When a pair made of a substitutional Al impurity at the Y site and the H interstitial in cubic Y₂O₃ [Ia3̄] (charge 0, spin 1/2, on the Y site with 6 O at a mean 2.28 Å, about C1 symmetry, nucleus: H with 1 O at 1.90 Å and 4 Y at 2.27 to 2.70 Å, part of the defect and with the most spin) is calculated with HSE (remark: this charge is never the stable one), the isotropic component of the ¹H hyperfine tensor is 959 MHz, the electron–nuclear dipolar coupling A_dip of ¹H (A∥ = A_iso + 2A_dip) is -1.99 MHz, the spin-up minus spin-down electron count in the atom's Voronoi cell is 0.546 electrons, the l = 0 projected spin population in the atom's PAW sphere is 0.255 electrons and the site-projected net spin of p character (PAW sphere) is 0.001 electrons.